Calculated properties

We ran r2SCAN+rVV10 on the band of the symmetric W-C stretch of C bonded to O and W (one mode per cell) at the reacting site before the step W(CO)5* → W(CO)4* + CO* (earlier: W(CO)6 dissociates at its bond to CO) on bare (0001)-oriented Ru (cell area 1.0 nm²) and found that its mean length of the bonds involved in the stretch is 2.028 Å, its Cartesian spring constant between the bonded atoms along the internuclear axis is 9.0 eV/Å² and its contribution of the assigned motion to the band is 66 %.
We ran r²SCAN on cleavage through a sheet of interstitial H in the (100) plane of Ga2O3 (gallium oxide) (#12) (β-gallia structure, axes ordered b < c < a, monoclinic angle 104°, H coverage 11.29 nm⁻² or 2 per 2D primitive cell, neutral cell, cleavage across a 1.83 Å interplanar gap, both faces O-terminated, H left on the relaxed surfaces after cleavage) (remark: may be a surface state) and found that its ionization energy from the highest occupied level of the H-containing surface is 6.76 eV.
When an O vacancy near the interface of amorphous Al2O3 on amorphous SiO2 (0.9 Å into the amorphous SiO2 from interface 1, total charge 0, reaction: Si-Si + a free H atom → Si• + H-Si, or a bridge of H) is calculated with HISS (remark: one path at one site in one model; not checked against measurements), the reverse barrier is 0.33 eV.
We ran GGA-PBEsol on Hf0.5Zr0.5O2:(Si,Ce) in the polar Pca2₁ phase, on 6.25% and 6.25% of cation sites respectively (unstressed, disorder represented by a single Hf14Zr14Si2Ce2O64 quasirandom cell) (remark: not checked against measurements) and found that its cell parameter a is 5.281 Å, its cell parameter b is 5.055 Å and its cell parameter c is 5.065 Å.
When a pair made of a carbon vacancy defect and a substitutional scandium impurity at the silicon site in 4H-SiC (on a hexagonal C lattice site and a quasi-cubic Si lattice site, total spin moment 1 μB in the 0 charge state and 0 μB in the -1 charge state) is calculated with HSE06 + one-dimensional multiphonon theory (remark: the spin is unsure; other routes probably dominate; such values missed their lab check badly, and real capture can be far faster), the direct multiphonon hole capture cross-section at 300 K, charge state -1 is 1.6e-24 cm², the direct multiphonon hole capture cross-section at 450 K, charge state -1 is 6e-24 cm², the nonradiative hole capture coefficient at 300 K, direct multiphonon emission, for a centre initially in charge state -1 is 1.4e-17 cm³/s and the Ea of the hole-capture cross-section σp(T) around 300 K (initial charge state q = -1) is 0.06 eV.
We ran HISS on an O vacancy near the interface of amorphous SiO2 on monolayer MoS2 (4.1 Å into the amorphous SiO2 from interface 1, at a site bonded to 2 Si) (remark: one site in one model; a metastable level in HSE06; includes a wider rearrangement of the stack; the same calculation in HSE06 missed its lab check) and found that its Et − EV (+2/+1, ML MoS2) is 1.02 eV.
When an O atom (bonded to 2 In, 1 Ga and 1 Zn; 3.48 Å from the defect) at interstitial H (charge +1; as a hydroxyl; nearest metals Ga at 2.4 Å, Zn at 2.6 Å, In at 2.7 Å, Ga at 3.2 Å and Zn at 3.3 Å) in low-density amorphous InGaZnO4 (4.75 g/cm³) is calculated with HSE06 on r2SCAN geometries (remark: such values missed their lab check; a learned potential made the glass; includes a lasting rearrangement of the glass), the C_Q(¹⁷O) is -2.39 MHz.
When an O atom (bonded to 2 Ga and 1 Zn; 3.21 Å from the defect) at an O vacancy (charge +2; the missing O was bonded to 2 Ga and 1 Zn; nearest metals Ga at 2.1 Å, Zn at 2.1 Å, Ga at 2.5 Å, Zn at 2.8 Å and Ga at 3.1 Å) in a-GaZnO (Ga:Zn = 2:1) is calculated with r²SCAN (remark: such values missed their lab check; a learned potential made the glass; includes a lasting rearrangement of the glass), the C_Q(¹⁷O) is 5.18 MHz and the asymmetry parameter η of the electric field gradient tensor is 0.76.
When the etch step (*O)2SiF2 + HCl(g) + NH3(g) → (*O)SiClF2 + *OH + NH3(g) (HCl breaking the Si-O back bond, with NH3 as the proton's relay) on (0001) face of alpha-quartz SiO2 bearing 9.7 geminal silanols per square nanometer (1.44 nm² surface cell) is calculated with HSE06-D3(BJ)//r2SCAN+rVV10 (remark: not checked against measurements; a proton is already shared or passed in the adsorbed state), the E(slab with both reactants co-adsorbed) − E(slab) − ΣE(isolated molecules) is -1.54 eV.
When an O atom (bonded to 1 In, 1 Ga and 2 Zn; 3.79 Å from the defect) at interstitial H (charge +1; as a hydroxyl; nearest metals Ga at 2.4 Å, Ga at 2.5 Å, Ga at 2.5 Å, Zn at 2.6 Å and In at 3.1 Å) in amorphous InGaZnO_x (In/Ga/Zn molar ratio 1/3/2) is calculated with LAK on r2SCAN geometries (remark: such values missed their lab check; a learned potential made the glass), the C_Q(¹⁷O) is -1.68 MHz.
When the reaction SiH2I2* → SiH2I* + I* on Co/Si-terminated CoSi(100) precovered with 1.9 (Cp) per nm² (1.56 nm² cell) is calculated with rev-vdW-DF2 (remark: not checked against measurements; it may split as it lands), the reaction energy with each species adsorbed separately is -0.47 eV.
When the initial complex of Hf(C2H5)Cl3 with Zn(C2H5)2 on the gas-phase ligand-exchange pathway to Hf(C2H5)2Cl2 + Zn(C2H5)Cl (singlet state) is calculated with PW6B95-D3(BJ)//ωB97X-D3(BJ) (remark: not checked against measurements), the enthalpy relative to the separated reactants at 298 K is -27.9 kJ/mol.
When the reaction 5 MoCl5(g) + 34/3 SiH3CH3(g) → Mo5Si3(s) + 25/3 SiCl3CH3(g) + 31/2 H2(g) + 3 CH4(g) is calculated with ωB97M(2) with measured sublimation enthalpies and rev-vdW-DF2's formation energy of the solid (remark: the same calculation in ωB97M-V missed its lab check), the ΔH_rxn(298 K) is -29.32 eV.
We ran rev-vdW-DF2 on an ordered monolayer of the alcohol C10H5F17O (R-OH → RO* + H*, R = 1H,1H,2H,2H-perfluorodecyl, H* on a surface anion) on clean hexagonal La2O3(0001) (Γ = 3.74 molecules nm⁻², 2/cell) (remark: includes a rearrangement of the surface) and found that its count of tail torsion angles in the gauche state is 0 per cell, its number of adsorbate–surface bonds averaged over the molecules is 2.5 per molecule and its mean O_ads–La_surf bond length is 2.63 Å.
We ran LDA on monoclinic ZrO2, space group P21/c, doped with holmium (12.5% of cation sites) and containing 3.12% compensating oxygen vacancies (unstressed, disorder represented by a single Zr28Ho4O62 quasirandom cell) and found that its mean static dielectric constant at fixed strain is 19.0, its minimum principal value of the static relative permittivity tensor at fixed strain is 16.4, its middle principal static relative permittivity at fixed strain is 19.4 and its highest principal static relative permittivity at constant strain is 21.2.
When a substitutional iridium impurity at the silicon site in Pd2Si (palladium silicide) (#189) (most stable of the symmetry-inequivalent sites) is calculated with r²SCAN, the q_Bader(Ir) is -0.60 e, the atomic magnetic moment of iridium is 0 Bohr magnetons, the relaxation volume ΔV_rel is 11.5 Å^3, the minimum Ir-Si distance is 2.46 Å and the minimum Ir-Pd distance is 2.56 Å.
When one He atom in TiSi2O6 in non-crystalline form (at one cell's bottleneck, in a ring of 1 Ti, 7 Si and 8 O atoms, centred 1.73 Å from the nearest atom of the undisturbed glass, closest contact He to O 2.40 Å) is calculated with transition-state theory on r2SCAN+rVV10 (remark: not checked against measurements; a learned potential made the glass; uncertain by an order of magnitude or more; a real film may be far more permeable), the common logarithm of that cell's permeation coefficient in mol/(m s Pa) for a dilute gas at 25 °C is -17.3, the common logarithm of that cell's permeation coefficient in mol/(m s Pa) for a dilute gas at 200 °C is -15.8, the common logarithm of that cell's permeation coefficient in mol/(m s Pa) for a dilute gas at 400 °C is -15.0 and the common logarithm of that cell's permeation coefficient in mol/(m s Pa) for a dilute gas at 900 °C is -14.1.
We ran rev-vdW-DF2 on CF3* on Rh(100) and found that its minimum bond length from adsorbed-species carbon to surface rhodium is 2.04 Å and its longest F-C bond length in the adsorbate is 1.38 Å.
When the aqueous oxidation of the Si-Ge bond of Si(GeH3)3-GeH3 (a cluster model of SiGe) by H2O2 with NH3 (3 further explicit waters, etchant at 1 mol/L, its parts already together, multistep oxidation) is calculated with ωB97M-V/SMD//B3LYP-D4 (remark: this method missed its lab check; ωB97M-V's barriers for Ge and SiGe are far above those from measured etch rates), the gas-phase electronic contribution to ΔG‡ at 25 °C is 43.2 kJ/mol, the continuum solvation contribution to the Gibbs energy of activation at 25 °C is -3.1 kJ/mol, the vibrational zero-point term in the activation Gibbs energy at T = 25 °C is 1.9 kJ/mol, the thermal enthalpy term in the activation free energy at 25 °C is 1.5 kJ/mol and the −TΔ‡S (25 °C) is 55.8 kJ/mol.
We ran transition-state theory on PBEsol with r2SCAN+rVV10's prefactor on a single titanium adatom at an A-type step, with its square microfacet, on Cu(111) (remark: the same calculation in r2SCAN+rVV10 missed its lab check on barriers; the adatom is metastable, as it's lower once it enters or rearranges the surface; only a scale, as the barrier is under 3 kT) and found that its terrace diffusion hop rate per path at 25 °C is 1.1e+12 s⁻¹, its terrace diffusion hop rate per path at 100 °C is 1.2e+12 s⁻¹, its terrace diffusion hop rate per path at 250 °C is 1.2e+12 s⁻¹ and its terrace diffusion hop rate per path at 400 °C is 1.2e+12 s⁻¹.
When the dissociation step *CHCHO → *HCO + *CH on the (100) facet of Ir is calculated with harmonic transition-state theory on RPBE//rev-vdW-DF2, the log10 of the rate constant of the forward reaction in s⁻¹ at 200 °C is 4.3, the log10 of the rate constant of the forward reaction in s⁻¹ at 300 °C is 5.9, the log10 of the rate constant of the forward reaction in s⁻¹ at 400 °C is 7.0 and the log10 of the backward rate constant in site⁻¹ s⁻¹ at 300 °C and unit coverages is -0.1.
When a pair made of a substitutional oxygen impurity at the nitrogen site and a substitutional carbon impurity at the nitrogen site in wurtzite AlN (charge -1, spin 1/2, about Cs symmetry, nucleus: C with 4 Al at 1.89 to 1.90 Å, part of the defect, 3.57 Å from the atom with the most spin) is calculated with r2SCAN on HSE06 geometries (remark: this charge is never the stable one; rough, as it's sensitive to the k-mesh; in a test radical the isotropic part was over 25% off the all-electron value), the carbon-13 contact hyperfine coupling is 5.48 MHz and the b(¹³C) (where A∥ = a + 2b) is 0.55 MHz.
When an O atom (neighbours Ga at 1.96 Å (which has 5 O), Zn at 2.06 Å (5 O), In at 2.11 Å (5 O), In at 2.32 Å (5 O); 2.42 Å from the defect) at an O vacancy (charge +2; the missing O was bonded to 2 In, 1 Ga and 1 Zn; nearest metals In at 2.1 Å, Ga at 2.2 Å, In at 2.3 Å, Zn at 2.6 Å and In at 3.2 Å) in amorphous In-Ga-Zn oxide (In:Ga:Zn = 2:3:1) (1 eV broadening, energy scale calibrated to ZnO's measured peak) is calculated with LAK with a full core hole on r2SCAN geometries (remark: not checked against measurements; a learned potential made the glass), the O K-edge XANES peak height (absolute cross section, peak 1 of 2) is 1.04 Mb and the O K-edge XANES peak height (absolute cross section, 2nd of 2 peaks) is 0.70 Mb.
When the third intermediate in the aqueous cleavage of the Si-N bond of Si(NH2)2(OH)-NHSiH3 (a cluster model of silicon nitride) by HF (6 further explicit waters, etchant at 1 mol/L, associative path; at this point: adduct) is calculated with B3LYP-D4/C-PCM, the Si(central)–N(leaving) bond length is 1.733 Å.
We ran r2SCAN molecular dynamics on the recoil ejection of Ge from the surface of p(2×2)-reconstructed Ge(100) slab (initially adsorbate-free, tilted dimers) with O added at a surface density of 1.6 nm⁻² (θ = 0° kick along the outward normal to Ge, anchored by 3 Ge-Ge and 2 Ge-O bonds, 0.82 Å below the highest atom, 1.28 nm² cell, 0 K) (remark: not checked against measurements) and found that its outward E_kin of GeO after escape (estimate for 5.984 eV recoil) is 0.16 eV, its outward E_kin of GeO after escape (estimate for 6.452 eV recoil) is 0.56 eV, its outward E_kin of GeO after escape (estimate for 7.777 eV recoil) is 1.59 eV and its outward E_kin of GeO after escape (estimate for 11.28 eV recoil) is 3.73 eV.
We ran LAK on r2SCAN geometries on a Ga atom (bonded to 4 O and 1 H; to 5 O without the defect; 1.90 Å from the defect) at an O vacancy holding two H (charge 0; as two H on metals; the missing O was bonded to 3 Ga; nearest metals Ga at 2.0 Å, Ga at 2.1 Å, Ga at 2.5 Å, Ga at 3.4 Å and In at 3.5 Å) in a-InGaO (In:Ga = 1:5) (remark: such values missed their lab check; a learned potential made the glass) and found that its nuclear quadrupole coupling constant C_Q of ⁷¹Ga is -26.3 MHz.
We ran rev-vdW-DF2 on the reaction MoCl5* → MoCl4* + Cl* on Mo(321) precovered with 5.4 Al per nm² (1.11 nm² cell) and found that its d(Mo–Cl) at the transition state for the bond being cleaved is 2.87 Å, its transition-state imaginary-mode wavenumber with immobile slab atoms, sign dropped is 43 1/cm, its net Bader charge of the adsorbate at the transition state is -2.13 e and its zero-point energy correction to the forward activation energy is 0.00 eV.
We ran r2SCAN + T-matrix and Boltzmann transport on a substitutional carbon impurity at the beryllium site in α-BeO (q = -2, C relaxed into a vacancy–C_i-like complex, phonon–electron scattering omitted, n_def = 1 × 10^20 cm^-3) (remark: this method missed its lab check on dopants that give free carriers; the defect's scattering is probably a little low) and found that its average inverse relaxation time for phonon-defect scattering at 3 THz is 4.9 ns⁻¹, its average inverse relaxation time for phonon-defect scattering at 4 THz is 25 ns⁻¹, its average inverse relaxation time for phonon-defect scattering at 6 THz is 260 ns⁻¹, its average inverse relaxation time for phonon-defect scattering at 8 THz is 220 ns⁻¹, its average inverse relaxation time for phonon-defect scattering at 12 THz is 200 ns⁻¹ and its average inverse relaxation time for phonon-defect scattering at 16 THz is 210 ns⁻¹.
We ran r2SCAN on HSE06 geometries on a substitutional cadmium impurity at the germanium site in tetragonal GeO2 (charge -1, spin 1/2, about D2h symmetry, nucleus: O with 2 Ge at 1.79 Å and 1 Cd at 2.11 Å, 2.11 Å from the atom with the most spin, mean of 2 alike) (remark: in a test radical the isotropic part was over 25% off the all-electron value) and found that its ¹⁷O A_iso is 6.88 MHz and its electron–nuclear dipolar coupling constant T for ¹⁷O (A∥ = A_iso + 2T) is -0.04 MHz.
When an N atom (bonded to 1 H at 1.01 Å and 3 Ga at 1.95 to 1.96 Å; bonded to the added H; 6.4 Å into the GaN from the interface at the N face (000-1) of GaN) at interstitial H (charge +1; 5.4 Å into the GaN from the interface at the N face (000-1) of GaN) in a stack of Al2SiO5 on GaN(0001) is calculated with r2SCAN ΔSCF on HSE06 geometries (remark: atoms' shifts narrowly missed their lab check; one small model of the interface), the defect-induced shift in the N 1s binding energy of the same atom is 1.26 eV.
We ran LAK on r2SCAN geometries on a Zn atom (bonded to 5 O; to 4 O without the defect; 2.57 Å from the defect) at interstitial H (charge -1; as a hydroxyl; nearest metals Zn at 2.3 Å, Zn at 2.4 Å, Zn at 2.6 Å, Ga at 2.8 Å and Ga at 3.5 Å) in amorphous InGaZnO_x (In/Ga/Zn molar ratio 1/2/1) (remark: such values missed their lab check; a learned potential made the glass; metals trap two of the electrons, and in HSE06 such forms are almost never as stable as charge +1; includes a lasting rearrangement of the glass) and found that its ⁶⁷Zn quadrupolar coupling constant C_Q is -20.6 MHz.
When a Zn atom (bonded to 4 O; 3.82 Å from the defect) at an O vacancy holding one H (charge -1; as H on metal; the missing O was bonded to 2 Ga and 1 Zn; nearest metals Zn at 1.7 Å, Ga at 1.7 Å, Ga at 2.1 Å, Zn at 3.4 Å and Ga at 3.5 Å) in amorphous Ga-Zn oxide (Ga:Zn = 1:1) is calculated with LAK on r2SCAN geometries (remark: such values missed their lab check; a learned potential made the glass; metals trap two of the electrons), the ⁶⁷Zn quadrupolar coupling constant C_Q is 27.2 MHz.